Simulation summary

Calculations on antipolar o-HfO$_{2}$ (Pbca) with 6.25% Nd cation substitution compensated by 1.56% vacancies on the O sublattice (in-plane lattice fixed to the polar phase's (111) plane at -2% biaxial strain, most stable orientation of this phase, one Hf$_{30}$Nd$_{2}$O$_{63}$ special quasirandom structure) with DFT (LDA) (remark: not checked against measurements) yield a minimum pseudocubic lattice parameter of 4.937 Å, a median of the three pseudocubic lattice parameters of 4.998 Å and a longest pseudocubic lattice constant of 5.164 Å. With LAK on r²SCAN geometries, we obtain for a Zn atom (bonded to 4 O at 1.95 to 2.05 Å) (the highest in coupling of 3 such) in a-InGaZnO (In:Ga:Zn = 1:1:4) (pristine structure from quench run 5) (remark: such values missed their lab check; a learned potential made the glass) a QCC C_Q for Zn-67 of 18.3 MHz. Calculations on B on N's site next to B on N's site in h-BN in P63/mmc (at the measured lattice, charge -1, spin 1/2, about Cs symmetry, nucleus: B with 2 N at 1.47 to 1.51 Å and 1 B at 1.69 Å, 1.69 Å from the atom with the most spin, mean of 2 alike) with hybrid DFT (HSE06) (remark: in a test radical the isotropic part was over 25% off the all-electron value) yield an A(¹¹B) principal value (smallest in magnitude) of 18.1 MHz, an intermediate-magnitude principal value of the ¹¹B hyperfine tensor of 18.9 MHz, a ¹¹B principal hyperfine component A$_{zz}$ (largest in magnitude) of 44.1 MHz and a core contribution to A$_{iso}$(¹¹B) of -8.86 MHz. With r²SCAN+rVV10, we obtain for an S atom (bonded to H and C, and to Hf of the surface) of intact adsorbed BuSH on F-terminated m-HfO$_{2}$($\bar{1}$11) (18.3 F nm⁻²) (areal coverage of 0.76 per square nanometer) (remark: the surface is metastable, as it has a lower form; a bond of the surface opens) a bonded S–H distance of 1.34 Å, a bonded S–C distance of 1.83 Å, an adsorbate–surface S–Hf bond length of 2.90 Å and a perpendicular height above the outermost heavy atom of the adsorbate-free substrate of 0.7 Å. With HSE06 ΔSCF on r²SCAN+rVV10 geometries, we obtain for a C atom (in C5H7O2; bonded to 3 H and C; one of 2 alike) of reacted acetylacetone (enol) (split into C5H7O2 (on Ti) and H (on O)) on clean rutile TiO$_{2}$(110) (areal coverage of 0.87 per square nanometer) (remark: other products may be lower) a BE(C 1s) relative to E$_{vac}$ of the surface prior to adsorption (single-line experimental calibration) of 290.92 eV. With rev-vdW-DF2, we obtain for the reaction Ru(CH3)Cp(CO)2* → Ru(CH3)Cp(CO)* + CO* on Ru(0001) precovered with 7.5 CO per nm² (supercell area of 1.59 nm²) (remark: this method missed its lab check on clean surfaces' barriers) an activation barrier relative to the adsorbed reactant of 0.38 eV, a saddle-point energy with respect to the gaseous reactant of -2.16 eV and a ΔE$_{TS}$ relative to the clean surface (gas-phase reference for both) of 0.48 eV. Calculations on the third transition state in the aqueous cleavage of the Si-N bond of SiF3-NHSiF3 (a cluster model of silicon nitride) by acid hydrolysis with H3O⁺ (3 further explicit waters, etchant at 1 mol/L, associative path; at this point: H transfer) with ωB97M-V/SMD//B3LYP-D4 yield a WBI(Si–N_leaving) of 0.55, an IAO net charge q(Si) of the central atom of 2.02 e and a charge of the departing N atom in the intrinsic atomic orbital basis of -1.09 e. With PBEsol + harmonic transition-state theory on rescaled r²SCAN geometries and vibrations, we obtain for diffusion of interstitial chlorine in HfN in Fm$\bar{3}$m (Cl replacing N at rest, the N atom kicked out, gas reference HCl and H$_{2}$ at 1 bar each, dilute, no compounds formed) (remark: not checked against measurements; the small cell strains the interstitial, raising its energy; the small cell strains the saddle, raising its energy) a log10 P (permeability in atoms/m/s, T = 100 °C) of -123.2, a log10 P (permeability in atoms/m/s, T = 400 °C) of -60.7 and a log10 P (permeability in atoms/m/s, T = 800 °C) of -31.7. With optB88-vdW//rev-vdW-DF2, we obtain for the reaction AlH(CH3)2* → AlH(CH3)* + CH3* on Al-terminated γ-TiAl(110) precovered with 8.8 Cl per nm² (supercell area of 1.37 nm²) (remark: the same calculation in rev-vdW-DF2 missed its lab check on clean surfaces' barriers; the surface itself rearranges; the layer rearranges into a lower form than its reference; it may split as it lands; the layer has a lower arrangement that the search missed; counts from the reactant's rearranged layer; the top may be too high, as its layer is in a higher form than the reactant's; the search may have missed a lower arrangement of the layer; may include a further rebuilding of the surface; the layer is metastable) an activation barrier relative to the adsorbed reactant of 0.79 eV. Calculations on Ca on Mo's site in MoN in Pnma with DFT (r2SCAN) yield a Ca Bader charge of 1.31 e, a local magnetic moment on Ca of 0 μB, a defect relaxation volume of 4.9 Å³, a shortest calcium-nitrogen distance of 2.24 Å and a shortest calcium-molybdenum distance of 2.80 Å. With DFT (r2SCAN), we obtain for interstitial Ag in amorphous Ir$_{45}$Ta$_{55}$ (starting positions at the largest voids, after relaxation, mean over sites) (remark: not checked against measurements; a learned potential made the glass) an E$_{sol}$ vs. bulk Ag of 1.27 eV. Calculations on C_i near the Al$_{2}$O$_{3}$/4H-SiC(0001) interface (4H-SiC(0001) Si-face/Al$_{2}$O$_{3}$ interface 1, site 4.4 Å on the 4H-SiC side, 1 C and 2 Si bonds at charge +2 vs. 1 C and 3 Si bonds at charge -2) with hybrid DFT (HSE06) (remark: one site in one model; this method missed its lab check) yield an isotropic part of the C$\bar{1}$3 hyperfine tensor on the atom with the most spin, charge state 0 of 20.7 MHz. Calculations on an N atom (in C6H17HfN2O; bonded to 2 C and Hf) of the adsorbed product of the step O-Hf(NEtMe)3* + H2O → O-Hf(NEtMe)2(OH)* + HNEtMe (earlier: Hf(NEtMe)4 binds at O-H and loses NEtMe as HNEtMe) on OH-terminated amorphous InGaZnO$_{4}$ (6.9 OH nm⁻²) (areal coverage of 0.86 per square nanometer) with HSE06 ΔSCF on r²SCAN+rVV10 geometries (remark: not checked against measurements; one small patch, and a learned potential made the glass; the surface is metastable, as it has a lower form; the product may have lower forms) yield an E$_{B}$(N 1s) − E$_{B}$(N 1s of N bonded to 2 C and one Hf in gaseous TEMAH) of -1.01 eV. With r²SCAN+rVV10 on rev-vdW-DF2 geometries, we obtain for an ordered monolayer of the sulfonic acid C18H38O3S (R-SO3H → RSO3* + ½ H2, R = octadecyl) on Al(111) (clean surface) (remark: this kind of calculation missed its lab check) a surface coverage that minimizes the energy per molecule (out of 3.63, 4.15 and 4.84) of 3.63 molecules/nm². Calculations on Al(Me-amd)Cl$_{2}$ on the Al/Ru-terminated RuAl(110) surface (Me-amd: N,N'-dimethylacetamidinate) with rev-vdW-DF2 (remark: this method missed its lab check on binding energies) yield a free energy of adsorption with harmonic vibrational contributions at 200 °C and 10 Pa of -0.64 eV, a free energy of adsorption with harmonic vibrational contributions at 300 °C and 10 Pa of -0.32 eV and a free energy of adsorption with harmonic vibrational contributions at 400 °C and 10 Pa of 0.00 eV. With ωB97M-V/SMD//B3LYP-D4, we obtain for the aqueous process that converts H$_{2}$O$_{2}$ + Ga(OH)$_{2}$(NHGaCl$_{2}$(H$_{2}$O))(H$_{2}$O) to GaCl$_{2}$(OOH)(H$_{2}$O) + Ga(OH)$_{2}$(NH$_{2}$)(H$_{2}$O) (1 M undissociated species in pure water, implicit solvent only) (remark: checked against only a few measurements) a ΔG$_{rxn}$ at 25 °C of 11.8 kJ/mol and an E$_{el}$(products) − E$_{el}$(reactants) of 26.9 kJ/mol. Calculations on gaseous Ga(iPr)3 (name: triisopropylgallium) with binary-encounter-Bethe (BEB) theory on G0W0 levels//ωB97X-D3(BJ) (remark: this method missed its lab check) yield a peak electron-impact total ionization cross section (TICS) of 30.7 Å². With HSEsol, we obtain for Mg on Al's site next to Zr on Al's site in wurtzite AlN in P63mc (in its lowest form at each charge) (remark: its two charges lie on unlike sites or axes; not checked against measurements) a charge-state transition level (0/+1) referenced to the VBM of 0.18 eV, a pressure coefficient of ε(+1/0) − E$_{V}$ of -6 meV/GPa and a d(E$_{C}$ − E$_{T}$)/dp, +1/0 level of 49 meV/GPa. With DFT (r2SCAN), we obtain for interstitial F in a non-crystalline In-Ga-Zn mixed oxide (In:Ga:Zn = 1:2:1 by moles of metal) (q = -1, μ$_{3}$-fluoride, Ga–F = 2.03 Å, In–F = 2.32 and 2.58 Å) (remark: a learned potential made the glass) a highest harmonic wavenumber of the defect with the host atoms frozen of 329 1/cm and a Bader partial charge on that fluorine of -0.81 e. With r²SCAN with a full core hole, we obtain for an O atom (of a hydroxyl; neighbours Ga at 1.87 Å (which has 4 O), Ga at 2.06 Å (5 O); H at 0.972 Å; 0.97 Å from the defect) at interstitial H (charge +1; as a hydroxyl; nearest metals Ga at 2.4 Å, Ga at 2.4 Å, Ga at 2.9 Å, Ga at 3.1 Å and Ga at 3.7 Å) in amorphous Ga-Zn-O with Ga:Zn = 1:1 (spectral broadening 1 eV, measured ZnO peak used as the energy calibration standard) (remark: not checked against measurements; a learned potential made the glass) a maximum cross-section σ$_{max}$ of the 1st of 2 O K-edge absorption peaks of 1.62 Mb and an absolute height of the 2nd of 2 peaks in the oxygen K-edge absorption spectrum of 0.54 Mb. Calculations on the etch step CF3I(g) → CF3 (on 1 O) + I (on 1 Al), with the surface's O-Al and O-Al formed (CF3I breaking its C-I bond) on bare α-Al2O3(0001) (1.37 nm² cell) with r²SCAN+rVV10 (remark: not checked against measurements; the saddle may be that of another motion) yield an intrinsic activation barrier (referenced to the adsorbed reactants) of 1.96 eV, a ΔE$_{TS}$ vs. isolated reactants of 1.30 eV and a backward activation energy E$_{a}$,b of 2.97 eV. With ωB97M-V/SMD//B3LYP-D4 with no outer waters, we obtain for aqueous [Ti(H2PO4)(H2O)5]²⁺ (octahedral, doublet, ligand bound by 1 phosphoryl O, protonated at phosphoryl O ×2; ligand, in any protonation state: phosphate) a q$_{IAO}$(Ti) of 1.48 e, an intrinsic atomic orbital (IAO) charge of the H$_{2}$PO$_{4}$ ligand of -0.53 e, an average intrinsic atomic orbital (IAO) charge per coordinated water molecule of 0.21 e, a net atomic charge of the most positive H from IAO population analysis of 0.452 e and a Ti atomic spin density of 0.99. With harmonic transition-state theory on rev-vdW-DF2, we obtain for Cl loss from adsorbed NiCl$_{2}$ to give NiCl* and Cl* on Ni/Si-terminated NiSi(111) with 7.8 atoms/nm² of predeposited Ni (supercell area of 1.16 nm²) (remark: this method missed its lab check on clean surfaces' barriers; the barrier may be too high, as the path starts above the reactants' lowest state; the saddle has no imaginary mode on a rigid slab) a 300 °C reverse rate constant per site at unit coverages, log10(k/s⁻¹) of 8.3 and a log10 of the reaction probability per incident gas molecule at 300 °C of 0.0. Calculations on the reaction Al-N + NH3 → Al-NH2 + H-N of one molecule with one Al-N bond in Al$_{3}$O$_{3}$N glass (at one 1.92 Å bond picked as typical, with the attacked Al bonded to 2 O and 2 N, and the leaving N to 4 Al at angles of 100°, 101° and 113° to the bond, at the transition state) with r²SCAN+rVV10 (remark: a learned potential made the glass; other bonds change too) yield an Al(attacked)–N(leaving) distance of 2.15 Å, an internuclear distance r between the attacked aluminum and the nitrogen of the attacking molecule of 2.21 Å, an internuclear distance r from the transferred H to the N of the attacking molecule of 1.54 Å and a N···H distance (leaving atom to transferred atom) of 1.11 Å. Calculations on a Ga vacancy with added 3 H near the interface of Al$_{2}$O$_{3}$ on GaN(0001) (depth 3.4 Å in the GaN, Ga-polar (0001) face against Al$_{2}$O$_{3}$, interface 1) with TASK (remark: one site in one model; shallow levels aren't counted; includes a wider rearrangement of the stack) yield a charge state with the lowest formation energy at every Fermi level in the GaN gap of 0.00 e. Calculations on an O atom (bonded to 1 O at 1.44 Å and 1 Hf at 2.02 Å with an angle of 107°; 0.0 Å from the defect's centre; 2.5 Å into the amorphous HfO2 from the interface) at an O dangling bond (backed by one Hf) (charge +1; 2.5 Å into the amorphous HfO2 from the interface) in a stack of 1L WS$_{2}$ covered by amorphous HfO$_{2}$ with HSE06 ΔSCF on HSE06+D3(BJ) geometries (remark: atoms' shifts narrowly missed their lab check; one small model of the interface; atoms move off their sites) yield an O 1s binding energy shift relative to the average inside the defect-free amorphous HfO$_{2}$ of 1.87 eV. With harmonic transition-state theory on optB88-vdW//rev-vdW-DF2, we obtain for the reaction NH3* + I* → NH2* + HI* on Si-terminated Mo5Si3(110) (remark: the same calculation in rev-vdW-DF2 missed its lab check on barriers) a log10 of the forward rate constant in s⁻¹ at 200 °C, per site at unit coverages of -6.7, a log10 of the forward rate constant in s⁻¹ at 300 °C, per site at unit coverages of -3.3, a log10 of the forward rate constant in s⁻¹ at 400 °C, per site at unit coverages of -0.9 and a 300 °C reverse rate constant per site at unit coverages, log10(k/s⁻¹) of 6.6. With RPBE-D3//r²SCAN+rVV10, we obtain for ZrCl$_{4}$ on Ge(100)-(2×1) where every dimer carries one SH on one atom and one H on the other, the SH always on the same side of the row (associative (non-dissociative) adsorption at 0.78 nm⁻²) (remark: not checked against measurements) an energy of adsorption, negative when adsorption is favorable of -0.65 eV. Calculations on an O atom (bonded to 3 In and 1 Zn at 1.97 to 2.22 Å) in amorphous In-Zn-O with In:Zn = 1:1 (pristine structure from quench run 7) with r²SCAN with semicore states (remark: such values missed their lab check; a learned potential made the glass) yield a ¹⁷O quadrupole coupling constant (C_Q) of -2.49 MHz. With r²SCAN-D4//ωB97X-D3(BJ), we obtain for the gas-phase dissociative electron attachment e⁻ + Fe(acac)3 → Fe(acac)2⁻ + acac (acac: acetylacetonato) (remark: not checked against measurements) a thermochemical threshold at 0 K of 2.17 eV. Calculations on the reaction Ta-N + H2 → Ta-H + H-N of one molecule with one Ta-N bond in Ta$_{3}$N$_{5}$ glass (product, from one representative scissile bond (2.18 Å) with the attacked Ta centre bound to 6 N and the leaving-group N bound to 3 Ta at 92° and 95° to the scissile bond) with r²SCAN+rVV10 (remark: a learned potential made the glass; other bonds change too; the attacked bond doesn't fully break) yield a Bader charge on Ta at the site of attack of 2.52 e, a Bader charge of the leaving nitrogen of -1.50 e, an AIM charge on the attacking hydrogen atom from the reactant molecule of -0.52 e and a Bader charge of the transferred hydrogen of 0.42 e. Calculations on an O atom (in C2H3O2; bonded to C, and to Sn of the surface; one of 2 alike) of reacted acetic acid (split into C2H3O2 (on Sn) and H (on O)) on clean rutile SnO$_{2}$(110) (areal coverage of 0.78 per square nanometer) with r²SCAN on r²SCAN+rVV10 geometries (remark: other products may be lower) yield a ground-state partial charge on O from Bader analysis of -1.22 e, a Bader charge on O in the core-hole state, including the charge of the hole of -0.72 e and an adsorbate's uptake of Bader electrons in response to core ionisation (overstates the charge transfer) of 0.24.